{"compound": "antipolar orthorhombic (Pbca) Hf0.5Zr0.5O2 with Al on 12.5% of the cation sites and W on 6.25% of the cation sites", "system": "stress-free, one quasi-random Hf13Zr13Al4W2O64 cell", "method": "r2SCAN+rVV10", "ECN of W": 6.0, "average bond length lav of W [Å]": 1.950, "ECN of O": 3.2, "average bond length lav of O [Å]": 2.090}
{"compound": "rutile-phase TiO2 containing 1 Zn and 1 W in place of Ti atoms per 16 formula units", "system": "lowest-total-energy arrangement found, relaxed lattice and positions, Fmm2", "method": "r2SCAN+rVV10", "remark": "not checked against measurements", "ECoN(W)": 5.9, "largest W displacement magnitude u_max from ideal positions [Å]": 0.03, "mean distance between zinc and its coordinating neighbours [Å]": 2.054, "shortest Zn bond length [Å]": 2.019, "ECoN(Zn)": 5.9, "largest Zn displacement magnitude u_max from ideal positions [Å]": 0.02}